{"compound": "monoclinic KH3Cu2P2O8F2", "space_group": "C2/m", "system": "neutral point defect Va_H (2-fold site), 36-site supercell", "method": "MS-B86bl", "net spin moment of the cell [μB]": 5, "largest spin moment on one atom [μB]": 0.820}
{"compound": "orthorhombic AuKRbSb", "space_group": "Amm2", "system": "point defect Sn_Sb (10-fold site), 1 of 8 replaced", "method": "r2SCAN+D3(BJ)", "net spin moment of the cell [μB]": 1, "largest spin moment on one atom [μB]": 0.180}
{"compound": "monoclinic HgCdSSe", "space_group": "Cm", "system": "point defect Bi_S (site 1 of 4), 1 of 8 replaced", "method": "SOGGA", "remark": "doubtful", "net spin moment of the cell [μB]": 0.223, "largest spin moment on one atom [μB]": 0.056}
{"compound": "rhombohedral Pb3MgSe2Te2", "space_group": "R3m", "system": "point defect Sb_Se (next to 3 Mg and 3 Pb), 1 of 8 replaced", "method": "r2SCAN+rVV10", "remark": "doubtful: the moment doesn't fit the electron count, so bands are partly filled on this k-mesh", "net spin moment of the cell [μB]": 0.850, "largest spin moment on one atom [μB]": 0.210}
{"compound": "Cu2CdSiS2Se2", "space_group": "C2", "system": "Ga substituting for Cd, 1 in 4", "method": "DFT (LDA)", "remark": "doubtful", "net spin moment of the cell [μB]": 0.000, "largest spin moment on one atom [μB]": 0.000}
{"compound": "orthorhombic PtCs2SSe", "space_group": "Imm2", "system": "neutral point defect Va_Pt, 35-site supercell", "method": "DFT-PBEsol", "remark": "doubtful: the moment doesn't fit the electron count, so bands are partly filled on this k-mesh", "net spin moment of the cell [μB]": 1.231, "largest spin moment on one atom [μB]": 0.133}
{"compound": "SrPuO4", "space_group": "R-3m", "system": "Ta substituting for Pu, 14.3% Ta", "method": "DFT-PBEsol", "net spin moment of the cell [μB]": 11, "largest spin moment on one atom [μB]": 2.114}
{"compound": "Sn2CN2O", "space_group": "Pccn", "system": "Br substituting for O, 1 in 8", "method": "DFT (LDA)", "net spin moment of the cell [μB]": 0.992, "largest spin moment on one atom [μB]": 0.325}
{"compound": "rhombohedral RuLaBa2O6", "space_group": "R-3", "system": "point defect Y_Ba, 1 of 6 replaced", "method": "DFT (r2SCAN)", "remark": "not the ground state", "net spin moment of the cell [μB]": 8, "largest spin moment on one atom [μB]": 1.704}
{"compound": "wurtzite MgTe", "system": "vanadium replacing magnesium, 1 of 18 replaced", "method": "hybrid DFT (HSE06)", "net spin moment of the cell [μB]": 3, "largest spin moment on one atom [μB]": 2.626}
{"compound": "monoclinic CdCa2I6", "space_group": "C2/m", "system": "neutral point defect Va_I (next to 2 Ca and 1 Cd), 27-site supercell", "method": "TASK", "net spin moment of the cell [μB]": 1, "largest spin moment on one atom [μB]": 0.273}
{"compound": "Pt2MnSe6", "system": "point defect As_Se (next to 1 Mn and 2 Pt) in a sheet, 1 of 18 replaced", "method": "DFT-PBEsol", "remark": "doubtful: the moment doesn't fit the electron count, so bands are partly filled on this k-mesh", "net spin moment of the cell [μB]": 8.5, "largest spin moment on one atom [μB]": 2.953}
{"compound": "LiNiSO4F", "space_group": "P-1", "system": "neutral S vacancy, 32-atom cell", "method": "BEEF-vdW", "net spin moment of the cell [μB]": 0.000, "largest spin moment on one atom [μB]": 1.686}
{"compound": "tetragonal MnLiSb", "space_group": "P4/nmm", "system": "neutral point defect Va_Sb, 24-site supercell", "method": "AM05", "remark": "doubtful", "net spin moment of the cell [μB]": 0.251, "largest spin moment on one atom [μB]": 4.081}
{"compound": "trigonal Ga3In2ScN6", "space_group": "P3m1", "system": "point defect Ge_N (next to 3 Ga and 1 Sc), 1 of 24 replaced", "method": "hybrid DFT (HSE06)", "remark": "doubtful", "net spin moment of the cell [μB]": 0.000, "largest spin moment on one atom [μB]": 0.000}
{"compound": "orthorhombic ICl", "space_group": "Cmcm", "system": "point defect Te_I, 1 of 16 replaced", "method": "rVV10", "net spin moment of the cell [μB]": 1, "largest spin moment on one atom [μB]": 0.427}
{"compound": "monoclinic FeRuTe4", "space_group": "P2/m", "system": "neutral point defect Va_Ru, 24-site supercell", "method": "DFT (r2SCAN)", "remark": "doubtful: the moment doesn't fit the electron count, so bands are partly filled on this k-mesh", "net spin moment of the cell [μB]": 1.852, "largest spin moment on one atom [μB]": 0.897}
{"compound": "rhombohedral Al3GaAs4", "space_group": "R3m", "system": "neutral point defect Va_As (site 8 of 8), 48-site supercell", "method": "mTASK", "net spin moment of the cell [μB]": 1, "largest spin moment on one atom [μB]": 0.169}
{"compound": "hexagonal RbBrCl2", "space_group": "P63/mmc", "system": "point defect Se_Br, 1 of 8 replaced", "method": "SCAN+rVV10", "net spin moment of the cell [μB]": 1, "largest spin moment on one atom [μB]": 0.509}
{"compound": "rhombohedral TaTlF6", "space_group": "R-3", "system": "point defect Cd_Tl, 1 of 4 replaced", "method": "AM05", "remark": "doubtful: a missing or small moment may come from starting with too little spin, or none", "net spin moment of the cell [μB]": 0.000, "largest spin moment on one atom [μB]": 0.000}
{"compound": "monoclinic Bi3SbSe3Te3", "space_group": "Cm", "system": "neutral point defect F_i, 30-site supercell", "method": "HSE06+D3(BJ)", "remark": "doubtful", "net spin moment of the cell [μB]": 0.500, "largest spin moment on one atom [μB]": 0.088}
{"compound": "trigonal Mo2AlTlO8", "space_group": "P-3m1", "system": "neutral point defect Tl_i, 36-site supercell", "method": "AM05", "net spin moment of the cell [μB]": 0.989, "largest spin moment on one atom [μB]": 0.145}
{"compound": "trigonal Lu2Y2La2O9", "space_group": "P-3m1", "system": "point defect Hf_Y, 1 of 6 replaced", "method": "SCAN+rVV10", "net spin moment of the cell [μB]": 1, "largest spin moment on one atom [μB]": 0.130}
{"compound": "wolframite WNiO4", "system": "point defect Pd_Ni, 25% Pd doping", "method": "PBEsol+SOC", "remark": "not the ground state", "net spin moment of the cell [μB]": 4.002, "largest spin moment on one atom [μB]": 1.520, "largest orbital moment on one atom, in size [μB]": 0.192}